Formula	Symmetry	Case	Method	Result
orthorhombic GaInSc₂N₄	Pmm2, #25	biaxial ε∥ = +0.5%, (001) plane	DFT (LDA)	CBM effective mass 0.43 m_e
Pd2NiSi6	I4/mmm	on the lattice of Co2NiSi6	DFT-PBEsol	average nearest-neighbor distance 2.285 angstrom; ⟨d⟩ from the Pd site to its 8 NNs 2.341 angstrom
Ag2SeBr6	Fm-3m	-	DFT-PBE	CBM effective mass 0.28 m_e
tetragonal NiIn₂Co	P4/mmm, #123	-	DFT-PBE	enthalpy of formation 0.02 eV per atom